silicon dangling bond with three oxygen back bonds near the interface between SiO<sub>2</sub> and Si(001) (model 2), 2.6 Å into the amorphous SiO2 from interface 1, total charge 0, reaction: Si-H → bare Si + H on a nearby anion
functional: RPBE
remark: one path at one site in one model; the products have a lower arrangement; the same calculation in HSE06 missed its lab check
reverse barrier: 0.81 eV
reaction energy (final less initial state): 2.53 eV

O-site N in amorphous Ga-Zn mixed oxide ([Ga]:[Zn] = 5:1), on a threefold-coordinated O site with Ga (1.81, 1.84 Å) and Zn (2.08 Å) neighbors in the pristine host
functional: r²SCAN
remark: a learned potential made the glass; not checked against measurements, and a related check on crystals missed; the RPA puts such levels lower in energy; one site in one model
transition level below conduction band (+1/-1): 1.41 eV

slab model of the orthorhombic Pca21 HfO<sub>2</sub> (010) surface (free-standing, 2 cation layers), polar axis ∥ c, uncapped, with in-plane lattice relaxation, areas quoted as cut
functional: r2SCAN+rVV10
remark: not checked against measurements; the film left that phase as it relaxed, and what it became depends on the search
excess energy per surface area (mean of both faces, relative to the crystal): 2.079 J/m²
energy relative to the bulk monoclinic (P21/c) phase: 1752.9 meV per cation
magnitude of the difference between its faces' vacuum levels: 0.01 eV

Y-substituted BaTiO<sub>3</sub> perovskite (2 Y replacing Ti, 1 O vacancy, 8-f.u. cell), most stable configuration found, fully relaxed, P1 symmetry, pseudocubic a ≤ b ≤ c, clamped single-domain values at 0 K
functional: r2SCAN+rVV10 with PBEsol's Born charges and ε∞
remark: this method missed its lab check
mean static permittivity: 25.0
static permittivity along a: 24.7
static permittivity along b: 24.7
static permittivity along c: 25.7

N on O's site in amorphous In-Ga-Zn oxide (In:Ga:Zn = 2:3:1), at an O site originally bonded to Ga at 1.84 Å, Ga at 1.85 Å, In at 2.16 Å
functional: r²SCAN
remark: a learned potential made the glass; not checked against measurements, and a related check on crystals missed; a single hole may be bound too weakly; one site in one model; the holes would rather be in the valence band
transition level below conduction band (+1/0): 1.77 eV
transition level above valence band (+1/0): -0.15 eV

alpha-cristobalite SiO<sub>2</sub> (101) surface carrying 4.9 × 10¹⁴ single silanols/cm², band of the O-C stretch of CH3 bonded to O (the 2nd highest in wavenumber of 3 such; one mode per cell) at the reacting site after the step O-H* + Hf(OMe)4 → O-Hf(OMe)3* + MeOH, 1.6 nm² per periodic cell
functional: r2SCAN+rVV10
remark: such values missed their lab check in r2SCAN+rVV10; the product may have lower forms
harmonic wavenumber: 1111 cm-1

electron-impact cracking of SiCl<sub>2</sub>(CO) gas to SiCl(CO)⁺ + Cl + 2e⁻
functional: ωB97M-V//ωB97X-D3(BJ)
remark: not checked against measurements
thermochemical threshold energy at 0 K: 11.26 eV

CN* → C* + N* on the Si-terminated (110) surface of Mo<sub>5</sub>Si<sub>3</sub>
functional: harmonic transition-state theory on RPBE//rev-vdW-DF2
log10 of the forward rate constant in s⁻¹ (200 °C): -10.8
log10 of the forward rate constant in s⁻¹ (300 °C): -6.7
log10 of the forward rate constant in s⁻¹ (400 °C): -3.8
log10 of the backward rate constant in s⁻¹ (300 °C, per site at unit coverages): -3.4

CH<sub>3</sub>C(CH<sub>2</sub>)CH<sub>3</sub> on the (111) surface of molybdenum
functional: rev-vdW-DF2
zero-point energy change on adsorption: -0.06 eV
net Bader charge on the adsorbate: -0.76 e
work function change on adsorption (one adsorbate per 1.2 nm²): -0.44 eV
highest harmonic wavenumber of the adsorbate: 2994 cm-1

hydroxylated α-Al<sub>2</sub>O<sub>3</sub>(0001) surface (15.3 bridging OH nm⁻²), reaction O-H* + O-SiMe2(NMe2)* → (O)2SiMe2* + HNMe2 (later ligand exchange; following O-H* + SiMe2(NMe2)2 → O-SiMe2(NMe2)* + HNMe2; the grafted Si is bonded to one O of the surface), in-plane supercell area 1.37 nm²
functional: r2SCAN+rVV10
Bader charge of the reacting O atom at the transition state: -1.61 e
Bader charge of the reacting H atom at the transition state: 0.55 e
Bader charge of the reacting Si atom at the transition state: 3.08 e
Bader charge of the reacting N atom at the transition state: -1.35 e

gas-phase reaction SnMe3(OPh) → SnMe3 + OPh
functional: a collision-limit estimate on ωB97M-V//PBE0-D3(BJ)
remark: not checked against measurements
log10 of an upper bound on the high-pressure rate constant in s⁻¹ (200 °C): -13.2
log10 of an upper bound on the high-pressure rate constant in s⁻¹ (300 °C): -7.5
log10 of an upper bound on the high-pressure rate constant in s⁻¹ (400 °C): -3.6

TiB<sub>2</sub> (titanium diboride) in P6/mmm, Co incorporated on the Ti sublattice
functional: r²SCAN
remark: not checked against measurements; may not be converged with the cell's size
solution energy (against bulk Co and bulk Ti): 4.38 eV

antiparallel bilayer of HfS2 on H-MoTe2 midway between AbA BaC and AbA CbA stacking, stacking listed bottom to top, anions in uppercase, layers strained to a common in-plane lattice constant
functional: optB86b-vdW
remark: not checked against measurements; rough, as the gap is nearly or fully closed; sensitive to the choice of valence shells
energy relative to AbA BaC stacking: 8.38 meV per unit cell
interlayer spacing between the facing atomic planes: 3.310 Å

amorphous multicomponent oxide with In, Ga and Zn cations in a mole ratio of 1:1:4, O atom (bonded to 4 Zn; 3.37 Å from the defect) at interstitial H (charge -1; as H on metal; nearest metals Zn at 1.6 Å, Zn at 1.9 Å, Zn at 2.6 Å, Zn at 2.8 Å and Zn at 2.9 Å)
functional: r²SCAN
remark: not checked against measurements; a learned potential made the glass; usually not the lowest form at this charge; includes a lasting rearrangement of the glass; without the cell's charged background, about 0.2 eV higher per unit of positive charge; with the core hole its sign may differ
initial-state O 1s binding-energy shift (relative to its element's mean in the defect-free film): 0.24 eV
initial-state O 1s binding-energy shift (relative to the same atom without the defect): 0.32 eV

initially bare Si0.5Ge0.5(100), with buckled dimers (p(2×2)), after adsorbing 4.9 HCl per nm², removal of one surface atom as GeH(g), 1.23 nm² cell
functional: RPBE//r2SCAN+rVV10
remark: not checked against measurements; a rebuilt layer, which a real surface needn't reach; an upper bound; one random arrangement of the alloy
removal energy (at the easiest site found, with any ligands taken from the surface): 4.19 eV

reaction Mo((CH3)3CN)2(N(CH3)2)2(NH2)* → Mo((CH3)3CN)2(N(CH3)2)(NH2)* + N(CH3)2* on Mo/N-terminated β-Mo2N(001)
functional: harmonic transition-state theory on RPBE//rev-vdW-DF2
log10 of the forward rate constant in s⁻¹ (200 °C): 12.1
log10 of the forward rate constant in s⁻¹ (300 °C): 12.3
log10 of the forward rate constant in s⁻¹ (400 °C): 12.4
log10 of the backward rate constant in s⁻¹ (300 °C, per site at unit coverages): -6.9

6-layer stack of BN in Ab Bc Ab Bc Ab Bc stacking, atomic planes listed from the bottom, A/B/C for anions and a/b/c for cations
functional: LDA
remark: not checked against measurements
lattice constant (fixed at the lone layer's): 2.489 Å
electrostatic potential step (vacuum above minus below): 151.3 mV
out-of-plane 2D polarization (positive upward): 1.340 pC/m

MoF5 adsorbed on Si-terminated tetragonal MoSi2(112) precovered with 9.7 F per nm², 1.24 nm² cell
functional: RPBE//rev-vdW-DF2
remark: the same calculation in rev-vdW-DF2 missed its lab check on clean surfaces; the surface itself rearranges; the layer rearranges into a higher form than its reference, and a lower one may exist; an adsorbed state may be short-lived; it may split as it lands; may include a further rebuilding of the surface
adsorption energy (negative if bound): 1.27 eV
change in adsorption energy from the clean surface (positive if weaker): 3.00 eV

the gas-phase dissociative electron attachment e⁻ + InF2I → InFI + F⁻
functional: PBE0-D3(BJ)//ωB97X-D3(BJ)
remark: not checked against measurements
thermochemical threshold energy at 0 K: 1.02 eV

amorphous Si<sub>3</sub>N<sub>4</sub> film surface with NH<sub>2</sub> and NH site densities of 4.3 and 4.3 nm⁻², respectively, reaction [C5H9O2]* + HfCl4 → Cl* + [C5H9O2]HfCl3 at a full inhibitor layer of pivalic acid (bound by tBuCOOH + NH2* → C5H9O2* + NH3; 3.4 per nm²), less one molecule per cell,, in-plane cell area 1.16 nm²
functional: r2SCAN+rVV10
remark: not checked against measurements; its edge-sharing tetrahedra may be unusually reactive; one patch of a glass that a learned potential made; the slab has a lower form
reaction energy (from the separated reactants to the adsorbed products): -0.64 eV
reaction energy (from the separated reactants to the separated products): 0.09 eV

the gas-phase reaction Hf2I8 → 2 HfI4
functional: r2SCAN-D4//PBE0-D3(BJ)
remark: not checked against measurements
dissociation enthalpy at 298 K: 6.4 kJ/mol

amorphous In-Ga-Zn oxide (In:Ga:Zn = 1:3:6), O atom (bonded to 1 Ga and 3 Zn; 3.86 Å from the defect) at an O vacancy holding one H (charge -1; as H on metal; the missing O was bonded to 1 In, 1 Ga and 1 Zn; nearest metals Ga at 2.1 Å, Zn at 2.3 Å, Zn at 3.1 Å, In at 3.4 Å and Zn at 3.5 Å)
functional: r²SCAN
remark: not checked against measurements; a learned potential made the glass; it may ionize in a larger cell; metals trap two of the electrons, and in HSE06 such forms are almost never as stable as charge +1; without the cell's charged background, about 0.2 eV higher per unit of positive charge; with the core hole its sign may differ
initial-state O 1s binding-energy shift (relative to its element's mean in the defect-free film): 0.49 eV
initial-state O 1s binding-energy shift (relative to the same atom without the defect): 0.12 eV

free-standing rutile (P42/mnm) GeO<sub>2</sub>(001) slab with 7 cation layers, no adsorbates
functional: r2SCAN on r2SCAN+rVV10 geometries
remark: not checked against measurements
surface energy (mean of both faces): 2.35 J/m2
energy relative to the bulk rutile (P42/mnm) phase: 812.0 meV per cation
magnitude of the difference between its faces' vacuum levels: 0.00 eV

gas-phase dissociative electron attachment e⁻ + Hf(NEt2)3 → Hf(NEt2)2⁻ + NEt2
functional: PBE0-D3(BJ)//ωB97X-D3(BJ)
remark: not checked against measurements
thermochemical threshold energy at 0 K: 3.77 eV

the reaction 3 Rh(Me-amd)(CO)2(g) + 2 Si2H6(g) → Rh3Si4(s) + 3/2 CH3CHNCH3(g) + 3/2 CH3NCCH2(g) + 3 HCN(g) + 6 CO(g) + 9 H2(g), Me-amd: N,N'-dimethylacetamidinate
functional: RPBE//rev-vdW-DF2
remark: this method missed its lab check, putting depositions too far uphill
electronic reaction energy: 5.17 eV
reaction free energy with each gas at 1 bar (200 °C): -6.31 eV
reaction free energy with each gas at 1 bar (300 °C): -8.36 eV
reaction free energy with each gas at 1 bar (400 °C): -10.42 eV

amorphous multicomponent oxide with In, Ga and Zn cations in a mole ratio of 5:1:3, In atom (bonded to 6 O; 3.62 Å from the defect) at interstitial H (charge +1; as a hydroxyl; nearest metals Zn at 2.3 Å, Zn at 2.6 Å, In at 2.6 Å, In at 2.6 Å and Ga at 2.8 Å)
functional: r²SCAN
remark: such values missed their lab check, which had only other elements; a learned potential made the glass
quadrupole coupling C_Q of ¹¹⁵In: 160 MHz
field-gradient asymmetry η: 0.40

contact between the (110) face of body-centered cubic molybdenum and the (001) face of PdAl in the B20 structure, bottom-to-top order, 20:6 surface-cell match, maximum strain 0.9%, 5° twist between close-packed rows of successive crystals
functional: r2SCAN + Landauer transport
remark: this method missed its lab check on sharp joins of pure metals; an idealized interface
specific resistance: 3.25 fΩ m²
mean electron reflection probability (incident from the lower Mo): 82.3 %
mean electron reflection probability (incident from the upper PdAl): 48.6 %
Landauer conductance per area: 0.2011 ×10¹⁵ S/m²

the gas-phase ion-pair formation e⁻ + GeH(OMe) → Ge(OMe)⁺ + H⁻ + e⁻
functional: CCSD(T)//ωB97X-D3(BJ)
remark: not checked against measurements
thermochemical threshold energy at 0 K: 8.67 eV

an isolated pair of neutral H and Xe atoms, lowest electronic state found, positive if the Xe end is positive
functional: scalar-relativistic r2SCAN
dipole moment (0.25 Å apart): 1.27 D
dipole moment (0.3 Å apart): 1.45 D
dipole moment (0.35 Å apart): 1.30 D
dipole moment (0.4 Å apart): 1.17 D
dipole moment (0.45 Å apart): 1.29 D
dipole moment (0.5 Å apart): 1.66 D

amorphous InGaZnO4 (cooled at 270 K/ps), O atom (bonded to 2 Ga and 1 Zn; 2.50 Å from the defect) at interstitial H (charge -1; as a hydroxyl; nearest metals Zn at 2.5 Å, In at 2.5 Å, In at 2.7 Å, Zn at 2.7 Å and Zn at 2.8 Å)
functional: r²SCAN
remark: not checked against measurements; a learned potential made the glass; the structure isn't a minimum in HSE06; it may ionize in a larger cell; metals trap two of the electrons, and in HSE06 such forms are almost never as stable as charge +1; includes a lasting rearrangement of the glass; without the cell's charged background, about 0.2 eV higher per unit of positive charge; with the core hole its sign may differ
initial-state O 1s binding-energy shift (relative to its element's mean in the defect-free film): 0.00 eV
initial-state O 1s binding-energy shift (relative to the same atom without the defect): 0.23 eV

amorphous indium-zinc oxide (1:3 In:Zn), O atom (bonded to 4 Zn; 3.45 Å from the defect) at an O vacancy (charge 0; the missing O was bonded to 4 Zn; nearest metals Zn at 1.5 Å, Zn at 1.9 Å, Zn at 2.2 Å, Zn at 2.3 Å and Zn at 3.3 Å)
functional: r²SCAN
remark: not checked against measurements; a learned potential made the glass; includes a lasting rearrangement of the glass; with the core hole its sign may differ
initial-state O 1s binding-energy shift (relative to its element's mean in the defect-free film): 0.19 eV
initial-state O 1s binding-energy shift (relative to the same atom without the defect): 0.13 eV

antiparallel stack of one upper CdBr<sub>2</sub> layer and one lower InSe layer with the AbbA AcB stacking pattern, stacking listed bottom to top, anions in uppercase, layers strained to a common in-plane lattice constant
functional: rev-vdW-DF2
remark: not checked against measurements; sensitive to the choice of valence shells
energy relative to AbbA BaC stacking: 69.92 meV per unit cell
interlayer spacing between the facing atomic planes: 3.811 Å